BaYPt2P2 [P-3m1], neutral P interstitial, 24-atom cell, from the pure elements by PET-OMat-S (machine-learned potential) → formation energy 1.3 eV
UAsTe(100) slab [P4/nmm], slab thickness = 6.1 Å by r²SCAN (remark: doubtful: the cell isn't fully relaxed) → surface energy σ 1.0 J m⁻²
CoNiPtSi3 [Pm] by GGA-PBEsol → ΔE_f -0.6 eV per atom
SnCoGe [F-43m], (110) surface, 14.5 Å film by r²SCAN → mean distance to the closest neighbouring atom 2.514 Å, distance between the top and bottom atomic planes of the slab 12.87 Å, min. internuclear distance 2.397 Å
Ti₂Cu₃Si(10-10) slab [P6₃/mmc], slab thickness = 8.4 Å by HSE (remark: doubtful) → WF 3.9 eV
α-Fe2O3 [R-3c], (11-20) surface, 9.4 Å film by HSEsol → magnetization M 1.8 Bohr magnetons per atom
Ca2Mn2P2N [C2/m] by GGA-PBEsol → density of states within about 0.2 eV of the Fermi energy 0.557 states/eV per atom, Hill-averaged shear modulus G_H 57.59 GPa, Hill-averaged Young's modulus 145.2 GPa, ν (Hill average) 0.260, v_L (polycrystal) 6.523 km/s, transverse elastic wave velocity in the polycrystal 3.714 km/s
Fe₅Ge [P-3m1] by HSE → density of states within about 0.2 eV of the Fermi energy 0.279 states/eV per atom, spin polarization near the Fermi level -19.40 %, highest spin moment of any atom 2.958 μ_B
In₂NP [P3m1], Zr substituting for In (Zr_In) (site 2 of 6), substituted fraction x = 1/18 by N12 (remark: doubtful: it includes the strain energy of another functional's geometry) → substitution energy E_sub -1.6 eV
MgSn₂Sb₂(100) slab [Cmc2₁], slab thickness = 7.1 Å by r²SCAN → density of states within about 0.2 eV of the Fermi energy 0.203 states/eV per atom
Sc2GeSe4 [R3m], neutral Sc vacancy (site 1 of 2), 28-atom cell by r2SCAN+D3(BJ) → average outward breathing displacement of the defect's nearest neighbours 0.086 Å, greatest distance moved by any host atom 0.198 Å
Ga2Al2AsSb3 [P3m1], neutral Sb vacancy (next to 1 Al and 3 Ga), 32-atom cell, from the pure elements by HSE (remark: doubtful: it includes the strain energy of another functional's geometry) → formation energy 3.3 eV
Au₃Ag₂In₂ [C2/m] by BEEF-vdW (remark: doubtful: it includes the strain energy of another functional's geometry) → ΔE_f 0.0 eV per atom
CrIr [Pmma] by r²SCAN → cell volume per atom 13 Å^3/atom
MgZnS2 [Pnma], (010) surface, 3.7 Å film by r2SCAN+D3(BJ)-ATM (remark: doubtful: the cells may differ in a second way, such as a distortion that only some of them made, so their differences needn't come from the stated change) → EA 2.9 eV
La₅In₃O [Fmmm] by HSE → density of states within about 0.4 eV of the Fermi energy 0.648 states/eV per atom
HfRuNiSi₂(100) slab [I-4m2], slab thickness = 3.8 Å by GGA-PBEsol → density of states within about 0.2 eV of the Fermi energy 0.434 states/eV per atom
YTa2Ni9 [R-3m], neutral Ta vacancy, 36-atom cell by GGA-PBEsol → density of states within about 0.4 eV of the Fermi energy 1.071 states/eV per atom
WMo₂S₅Te [Cm], two-dimensional crystal, 1-layer slab by GGA-PBEsol (remark: doubtful) → ionization potential (IP) 5.3 eV
Zr₂Nb₂CN₃ [R3m] by GGA-PBEsol → bulk modulus K 289 GPa
BaCuSn [P-6m2], neutral native Sn interstitial (Snᵢ), calculated in a cell of 24 atoms by r²SCAN → density of states within about 0.4 eV of the Fermi energy 0.557 states/eV per atom
Zn₃S₂Te(10-10) slab [P6₃mc], slab thickness = 10.3 Å by GGA-PBEsol → EA 4.1 eV
Nb₂Cu [I4/mcm] by optB86b-vdW → density of states within about 0.2 eV of the Fermi energy 0.925 states/eV per atom
YPdTl [P31m], Sn substituting for Tl, 1 in 9 by SOGGA → density of states within about 0.4 eV of the Fermi energy 0.599 states/eV per atom
CaPb2Br6, Te substituting for Br (next to 3 Pb) in a sheet, 1 in 18 by r2SCAN+rVV10 → M_tot per cell 1 μ_B, highest spin moment of any atom 0.515 μ_B
LaPd₅P [P4/mmm], Se substituting for P (Se_P), substituted fraction x = 1/4 by GGA-PBEsol → density of states within about 0.4 eV of the Fermi energy 0.372 states/eV per atom
Mn₂Co₃NiAu₂N [Fmm2] by OFR2 → density of states within about 0.4 eV of the Fermi energy 0.647 states/eV per atom, spin polarization near the Fermi level -18.00 %, highest spin moment of any atom 3.207 μ_B
CuGaSn₂O₆ [R3], Bi substituting for Sn (Bi_Sn) (site 2 of 2), substituted fraction x = 1/8 by r²SCAN → unit-cell edge length a 5.352 Å, unit cell dimension c 13.99 Å, mean dopant–neighbour distance over the 6 closest atoms 2.326 Å, volumetric strain based on volume per atom 2.417 %
K₂TeBr₄I₂ [C2/m] by r2SCAN+SOC (remark: doubtful: it includes the strain energy of another functional's geometry) → ΔE_f -1.2 eV per atom
Hf8Co4Sn3Sb [Cm] by r²SCAN → average distance d_avg from Sn to the 9 nearest atoms 2.915 Å, average distance d_avg from Sb to the 9 nearest atoms 2.915 Å
Ti₂MoCu(110) slab [P4/mmm], slab thickness = 6.7 Å by r²SCAN → density of states within about 0.2 eV of the Fermi energy 0.897 states/eV per atom
delafossite CuInO2 [R-3m], Ru substituting for In, 1 in 7 by r²SCAN → calculated largest energy gap near the Fermi level 0.528 eV, calculated gap between the highest occupied and lowest unoccupied levels 0.528 eV